Task: estimate the r2SCAN+rVV10 result for Sc2Mn2S5 (space group Cm).
Answer: density 3.33 g/cm³, energy above competing phases 16 meV/atom and cohesive energy 5.13 eV/atom